{"compound": "rhombohedral Al₃Se₄", "space_group": "R3̄m, #166", "method": "r²SCAN+rVV10", "volumetric mass density [g/cm^3]": 4.46, "E_compound − E_competing phases [meV atom⁻¹]": 122, "cohesive energy E_c [eV/atom]": 3.98, "density of states at the Fermi level [per eV per atom]": 0.16}
{"compound": "(101̄1) D024 ZrPd₃ surface", "method": "r²SCAN+rVV10", "specific surface energy [J m-2]": 2.29}